Computed values

When Sc3AsSe2 (No. 15) is calculated with DFT (r2SCAN), the magnetic moment is 0.0 μB per atom.
When RuNOF3 (Aea2) is calculated with optB86b-vdW, the volume is 14 Å³ per atom.